Calculated properties

## Tl2CdF8 in C2/m
r²SCAN results
ΔH_f: -2.11 eV per atom

## Pb7Fe7F34 in P-1, No. 2
r2SCAN+U results
average QTAIM charge of Pb: 1.67 e
average QTAIM charge of Fe: 2.06 e
average QTAIM charge of F: -0.77 e

## Fe6Ge2N in P4/mmm, No. 123
r²SCAN results
N 2p PDOS per atom integrated over occupied states: 4.3
N 2p-band center vs. E_F (occupied states): -6.84 eV

## SrBiCuS3 in Pnma, No. 62
r²SCAN results
average QTAIM charge of Sr: 1.53 e
average QTAIM charge of Bi: 1.39 e
average QTAIM charge of Cu: 0.42 e
average QTAIM charge of S: -1.11 e

## CaCu2As2 in I4/mmm
r²SCAN results
average QTAIM charge of Ca: 1.45 e
average QTAIM charge of Cu: 0.12 e
average QTAIM charge of As: -0.85 e

## Rb2LiNbTe4 in Fddd, No. 70
r2SCAN+rVV10 results
calculated direct gap E_g^dir: 1.16 eV
bandgap calculated with spin–orbit coupling (SOC): 1.09 eV

## VPd8Cu2 in C2/m, No. 12
r²SCAN results
maximum ρλ over the transport axes: 16.4 ×10⁻¹⁶ Ω m²
current spin polarization: -18 %

## LaMgAgZn in F-43m, No. 216
r²SCAN results
bare intraband plasma frequency ħω_p: 3.74 eV
first (lowest) plasmon energy: 3.78 eV
photon-energy span of the clear window above the plasmon: 0.00 eV
plasmonic quality factor −ε_1/ε_2 at 633 nm: 0.65
percentage of solar radiation absorbed by an opaque slab: 40 %
T_vis of a 10 nm film: 34 %

## TlSc2PuO8 in Cmmm, No. 65
r²SCAN results
c-axis hole effective mass: 1.0 mₑ
m_h* along b: 1.2 mₑ
hole effective mass along the a axis: 2.2 mₑ

## La5Cu2Sn in I4/mcm, No. 140
r²SCAN results
net μ_spin (SOC): 0.67 μB per formula unit

## Ag2CuBr3 in P3m1, No. 156
HSE06 results
calculated band-gap energy: 1.96 eV

## Cs4La3YS8 in R-3m, No. 166
r2SCAN+rVV10 shifted to the HSE06 gap results
n(0): 2.15
optical dielectric constant: 4.61
index of refraction at 589 nm: 2.25
Δn(λ → ∞): 0.071
Δn(589 nm): 0.089
Abbe's number: 15

## Nb2Ga3 in P4/m, No. 83
r²SCAN results
absorption cross section per unit volume of a small sphere in water from 400 to 700 nm: 13 μm²/μm³
absorption cross section per unit volume of a small sphere in water from 700 to 1350 nm: 4.9 μm²/μm³

## CaAuF5 in P-1
r2SCAN shifted to the HSE06 gap results
threshold energy for direct absorption of 1 per micrometer: 4.76 eV
calculated absorption onset relative to the band gap: 0.12 eV
threshold energy for direct absorption of 10 per micrometer: 5.82 eV
optical absorption coefficient for vertical transitions at a wavelength of 589 nm: 0.00 per μm
η_max of an ideal 0.5 μm thick solar cell (direct transitions only): 0.0 %

## Y3Pt4Ge6 in P2_1/m, No. 11
r²SCAN results
density of states at the Fermi energy: 0.34 per eV per atom

## Cs2Pm2US6 in C2/m, No. 12
r2SCAN+rVV10 results
avg. Bader vol. (Cs): 38.0 Å³
avg. Bader vol. (Pm): 18.6 Å³
avg. Bader vol. (U): 19.8 Å³
avg. Bader vol. (S): 34.1 Å³

## Li3CrH2O2 in Cmmm, No. 65
r²SCAN results
hull distance: 0.0 meV atom⁻¹
cohesive energy per atom: 3.79 eV per atom
theoretical density: 2.77 g/cc

## SrRh2Al10 in Cmcm, No. 63
r²SCAN results
shear modulus of elasticity: 77.3 GPa
elastic modulus: 188 GPa
Poisson's coefficient ν: 0.22
theoretical density: 4.35 g/cc
bulk modulus B: 110 GPa
A^U: 0.02

## Cs2Ag2SeS in P21/m
r2SCAN+rVV10 results
electron effective mass along b: 0.43 mₑ
electron effective mass at 13° from the a axis: 0.89 mₑ
electron effective mass m_e* at 13° from the (001) normal: 1.4 mₑ

## K2Fe2Cl7 in C2/m
r2SCAN+U+rVV10 results
net spin moment: 0.00 μ_B/atom

## Ce2AgP2N in C2/m, No. 12
r²SCAN results
P 3p PDOS per atom integrated over occupied states: 3.7
P 3p-band center vs. E_F (occupied states): -2.94 eV
N 2p PDOS per atom integrated over occupied states: 3.7
N 2p-band center vs. E_F (occupied states): -2.87 eV

## SrPd3Ga2 in P6/mmm, No. 191
r²SCAN results
hyperbolic bandwidth: 0.00 eV
average interband ε₂ between 800 and 2500 nm: 31

## YMg2AgAu4 in R-3m, No. 166
r²SCAN results
density of states at the Fermi energy: 0.37 per eV per atom

## Ba5AuAs in P21/m
r2SCAN+rVV10 results
elastic tensor component C11: 21.5 GPa
elastic tensor component C12: 6.3 GPa
elastic tensor component C13: 7.8 GPa
elastic tensor component C22: 31.2 GPa
elastic tensor component C23: 7.9 GPa
elastic tensor component C33: 10.9 GPa